Relaxed structures from a DFT study of CH3 adsorbed on Mo(110) precovered with 1.8 CH2CHCHCH2 per nm²

They can include metastable forms and reference structures, such as a clean host or a free molecule. Learned potentials proposed many of the starting structures, and made any amorphous part.

A slab (C9H15Mo64), relaxed in rev-vdW-DF2 with the first 32 atoms held:
88
Lattice="10.9074 0 0 -3.6358 10.2836 0 0 0 22.5" pbc="T T F"
Mo 0 0 6
Mo 2.727 0 6
Mo 5.454 0 6
Mo 8.181 0 6
Mo -0.909 2.571 6
Mo 1.818 2.571 6
Mo 4.545 2.571 6
Mo 7.272 2.571 6
Mo -1.818 5.142 6
Mo 0.909 5.142 6
Mo 3.636 5.142 6
Mo 6.363 5.142 6
Mo -2.727 7.713 6
Mo 0 7.713 6
Mo 2.727 7.713 6
Mo 5.454 7.713 6
Mo 0.909 1.285 8.226
Mo 3.636 1.285 8.226
Mo 6.363 1.285 8.226
Mo 9.089 1.285 8.226
Mo 0 3.856 8.226
Mo 2.727 3.856 8.226
Mo 5.454 3.856 8.226
Mo 8.181 3.856 8.226
Mo -0.909 6.427 8.226
Mo 1.818 6.427 8.226
Mo 4.545 6.427 8.226
Mo 7.272 6.427 8.226
Mo -1.818 8.998 8.226
Mo 0.909 8.998 8.226
Mo 3.636 8.998 8.226
Mo 6.363 8.998 8.226
Mo -1.789 5.156 10.435
Mo 5.443 7.712 10.444
Mo 8.156 7.702 10.418
Mo 10.897 0.003 10.496
Mo 7.29 2.549 10.462
Mo -0.896 2.574 10.472
Mo 1.817 2.568 10.463
Mo 4.552 2.584 10.454
Mo 0.924 5.139 10.458
Mo 3.64 5.143 10.473
Mo 6.384 5.131 10.48
Mo -0.012 7.702 10.48
Mo 2.719 7.734 10.476
Mo -0.891 10.281 10.468
Mo 1.801 10.267 10.456
Mo 4.555 10.276 10.454
Mo 6.391 1.249 12.537
Mo 3.643 1.314 12.61
Mo 2.801 3.825 12.614
Mo 0.104 3.863 12.629
Mo 5.451 3.863 12.646
Mo -0.888 6.408 12.57
Mo 1.816 6.41 12.648
Mo 4.531 6.407 12.606
Mo 7.248 6.402 12.588
Mo 3.658 8.946 12.586
Mo 6.335 9.021 12.622
Mo 0.904 1.304 12.661
Mo 8.173 3.873 12.68
Mo -1.838 8.977 12.675
Mo 0.872 9.066 12.748
Mo 9.049 1.316 12.776
C 0.325 5.591 14.356
C 4.058 0.024 14.603
C 7.66 1.265 14.584
C 7.178 3.747 14.581
C 7.739 5.106 14.586
C 7.746 8.919 14.572
C -2.076 9.913 14.603
H 3.78 1.119 14.723
H 6.534 1.187 14.653
H 0.277 4.525 14.733
H 1.313 5.976 14.749
C 8.126 2.638 14.758
H 6.097 3.591 14.847
H 6.952 5.877 14.772
C -0.714 9.408 14.77
H 6.741 9.376 14.772
H 1.332 0.695 14.872
H -0.437 6.144 14.947
H 8.079 0.493 15.239
H 8.619 5.27 15.22
H 7.886 8.018 15.183
H 1.294 10.128 15.246
H 8.984 2.82 15.415
H -0.585 8.521 15.402

A slab (C9H15Mo64), relaxed in rev-vdW-DF2 with the first 32 atoms held:
88
Lattice="10.9074 0 0 -3.6358 10.2836 0 0 0 22.5" pbc="T T F"
Mo 0 0 6
Mo 2.727 0 6
Mo 5.454 0 6
Mo 8.181 0 6
Mo -0.909 2.571 6
Mo 1.818 2.571 6
Mo 4.545 2.571 6
Mo 7.272 2.571 6
Mo -1.818 5.142 6
Mo 0.909 5.142 6
Mo 3.636 5.142 6
Mo 6.363 5.142 6
Mo -2.727 7.713 6
Mo 0 7.713 6
Mo 2.727 7.713 6
Mo 5.454 7.713 6
Mo 0.909 1.285 8.226
Mo 3.636 1.285 8.226
Mo 6.363 1.285 8.226
Mo 9.089 1.285 8.226
Mo 0 3.856 8.226
Mo 2.727 3.856 8.226
Mo 5.454 3.856 8.226
Mo 8.181 3.856 8.226
Mo -0.909 6.427 8.226
Mo 1.818 6.427 8.226
Mo 4.545 6.427 8.226
Mo 7.272 6.427 8.226
Mo -1.818 8.998 8.226
Mo 0.909 8.998 8.226
Mo 3.636 8.998 8.226
Mo 6.363 8.998 8.226
Mo -0.874 2.566 10.434
Mo 4.576 2.59 10.437
Mo 3.618 5.155 10.448
Mo 0.003 0.018 10.457
Mo 5.456 0.018 10.465
Mo 8.203 0.001 10.462
Mo 1.837 2.563 10.48
Mo 7.299 2.562 10.479
Mo -1.816 5.134 10.472
Mo 0.915 5.144 10.458
Mo 6.36 5.148 10.476
Mo 0.002 7.707 10.471
Mo 2.692 7.713 10.456
Mo 5.428 7.712 10.459
Mo 8.144 7.716 10.471
Mo -0.899 10.263 10.467
Mo 0.895 1.3 12.647
Mo 0.029 3.838 12.626
Mo 2.754 3.832 12.607
Mo 5.507 3.854 12.581
Mo 8.159 3.882 12.6
Mo -0.937 6.4 12.6
Mo 1.801 6.369 12.635
Mo 4.542 6.426 12.636
Mo 7.289 6.41 12.635
Mo -1.833 8.968 12.597
Mo 3.525 9.005 12.566
Mo 3.658 1.305 12.68
Mo 6.437 1.333 12.674
Mo 9.08 1.265 12.664
Mo 0.83 9.032 12.74
Mo 6.325 8.951 12.714
C 0.26 5.559 14.353
C 5.97 7.388 14.437
C 4.777 9.563 14.442
H 3.818 8.908 14.53
C 8.113 0.727 14.622
C 2.686 1.208 14.595
C 3.266 2.561 14.583
H 4.972 6.856 14.65
C -0.493 8.994 14.605
H 0.231 4.491 14.723
H 1.251 5.961 14.727
H -1.617 8.884 14.72
C 3.612 0.084 14.765
H 2.508 3.358 14.788
H 7.044 0.892 14.912
H 1.602 1.072 14.863
C 5.934 8.807 14.859
H -0.518 6.072 14.96
H 6.765 6.803 14.951
H 4.172 2.726 15.181
H -0.029 8.236 15.247
H 8.734 1.292 15.339
H 4.486 0.258 15.403
H 6.656 9.2 15.581

A slab (C9H15Mo64), relaxed in rev-vdW-DF2 with the first 32 atoms held:
88
Lattice="10.9074 0 0 -3.6358 10.2836 0 0 0 22.5" pbc="T T F"
Mo 0 0 6
Mo 2.727 0 6
Mo 5.454 0 6
Mo 8.181 0 6
Mo -0.909 2.571 6
Mo 1.818 2.571 6
Mo 4.545 2.571 6
Mo 7.272 2.571 6
Mo -1.818 5.142 6
Mo 0.909 5.142 6
Mo 3.636 5.142 6
Mo 6.363 5.142 6
Mo -2.727 7.713 6
Mo 0 7.713 6
Mo 2.727 7.713 6
Mo 5.454 7.713 6
Mo 0.909 1.285 8.226
Mo 3.636 1.285 8.226
Mo 6.363 1.285 8.226
Mo 9.089 1.285 8.226
Mo 0 3.856 8.226
Mo 2.727 3.856 8.226
Mo 5.454 3.856 8.226
Mo 8.181 3.856 8.226
Mo -0.909 6.427 8.226
Mo 1.818 6.427 8.226
Mo 4.545 6.427 8.226
Mo 7.272 6.427 8.226
Mo -1.818 8.998 8.226
Mo 0.909 8.998 8.226
Mo 3.636 8.998 8.226
Mo 6.363 8.998 8.226
Mo 9.991 2.573 10.436
Mo -1.793 5.168 10.447
Mo 2.745 7.724 10.416
Mo 1.784 10.28 10.437
Mo 2.711 0.004 10.457
Mo 10.902 0.003 10.494
Mo 1.816 2.565 10.475
Mo 4.538 2.587 10.455
Mo 7.284 2.575 10.456
Mo 0.891 5.144 10.473
Mo 6.372 5.141 10.466
Mo 3.633 5.15 10.496
Mo -2.709 7.689 10.478
Mo 0.013 7.724 10.479
Mo 5.468 7.717 10.471
Mo 4.532 10.278 10.455
Mo 6.25 1.291 12.545
Mo 0.882 1.298 12.641
Mo -0.038 3.819 12.581
Mo 8.091 3.826 12.603
Mo 4.588 6.386 12.643
Mo 7.258 6.448 12.613
Mo 0.934 9.002 12.562
Mo 3.634 9.037 12.589
Mo 6.383 8.979 12.63
Mo 9.074 1.244 12.708
Mo 3.581 1.279 12.655
Mo 2.746 3.859 12.655
Mo 5.443 3.9 12.712
Mo -0.878 6.39 12.747
Mo 1.847 6.456 12.683
Mo -1.795 9.024 12.656
C 2.082 0.45 14.393
C 7.497 1.871 14.411
C 5.048 9.983 14.429
H 6.544 1.201 14.499
C 7.161 3.311 14.587
C -0.447 5.09 14.581
C 2.059 5.494 14.6
C 3.144 6.486 14.589
H 4.036 9.484 14.622
H -0.169 3.991 14.68
H 3.062 0.853 14.781
C 8.655 1.123 14.847
H 2.288 4.42 14.84
C 0.691 5.983 14.772
H 4.15 6.032 14.791
H -1.582 9.662 14.756
H 6.076 3.43 14.863
H 1.301 0.978 14.988
H 5.825 9.385 14.954
H -1.326 5.258 15.216
H 2.993 7.392 15.19
H 7.738 3.885 15.332
H 0.555 6.87 15.4
H 9.361 1.515 15.584

A slab (C9H15Mo64), relaxed in rev-vdW-DF2 with the first 32 atoms held:
88
Lattice="10.9074 0 0 -3.6358 10.2836 0 0 0 22.5" pbc="T T F"
Mo 0 0 6
Mo 2.727 0 6
Mo 5.454 0 6
Mo 8.181 0 6
Mo -0.909 2.571 6
Mo 1.818 2.571 6
Mo 4.545 2.571 6
Mo 7.272 2.571 6
Mo -1.818 5.142 6
Mo 0.909 5.142 6
Mo 3.636 5.142 6
Mo 6.363 5.142 6
Mo -2.727 7.713 6
Mo 0 7.713 6
Mo 2.727 7.713 6
Mo 5.454 7.713 6
Mo 0.909 1.285 8.226
Mo 3.636 1.285 8.226
Mo 6.363 1.285 8.226
Mo 9.089 1.285 8.226
Mo 0 3.856 8.226
Mo 2.727 3.856 8.226
Mo 5.454 3.856 8.226
Mo 8.181 3.856 8.226
Mo -0.909 6.427 8.226
Mo 1.818 6.427 8.226
Mo 4.545 6.427 8.226
Mo 7.272 6.427 8.226
Mo -1.818 8.998 8.226
Mo 0.909 8.998 8.226
Mo 3.636 8.998 8.226
Mo 6.363 8.998 8.226
Mo 0.001 0.031 10.422
Mo 9.994 2.573 10.431
Mo 2.743 7.709 10.447
Mo -0.918 10.255 10.425
Mo 8.181 0.008 10.495
Mo 1.824 2.558 10.479
Mo 4.576 2.56 10.46
Mo 7.283 2.563 10.455
Mo 0.916 5.138 10.473
Mo 3.624 5.139 10.461
Mo 6.374 5.164 10.454
Mo 9.077 5.153 10.501
Mo -2.724 7.736 10.482
Mo 0.021 7.691 10.47
Mo 5.463 7.695 10.472
Mo 1.817 10.262 10.474
Mo 0.907 1.344 12.579
Mo 9.063 1.305 12.624
Mo 2.775 3.81 12.621
Mo 5.488 3.835 12.555
Mo 8.214 3.845 12.575
Mo 0.035 3.874 12.644
Mo -0.94 6.448 12.65
Mo 4.51 6.401 12.608
Mo 0.956 8.948 12.59
Mo -1.741 8.965 12.563
Mo 3.625 8.988 12.648
Mo 3.625 1.255 12.671
Mo 1.799 6.377 12.663
Mo 6.373 9.025 12.675
Mo 6.33 1.309 12.77
Mo 7.21 6.453 12.763
C 0.274 5.573 14.379
C 2.301 1.16 14.556
C 3.392 2.149 14.608
C 5.879 2.592 14.599
C 5.856 6.434 14.602
C 5.413 8.929 14.6
C 5.995 10.277 14.58
H 5.543 3.667 14.684
H 4.729 6.34 14.715
H 8.873 0.798 14.775
H 1.309 1.642 14.752
C 4.765 1.658 14.762
H 0.225 4.511 14.762
H 1.262 5.968 14.762
C 6.333 7.804 14.768
H 3.159 3.209 14.889
H 4.328 8.791 14.853
H -0.503 6.123 14.961
H 2.421 0.24 15.146
H 10.529 0.152 15.19
H 6.751 2.468 15.252
H 6.306 5.673 15.252
H 4.914 0.773 15.39
H 7.214 7.974 15.398
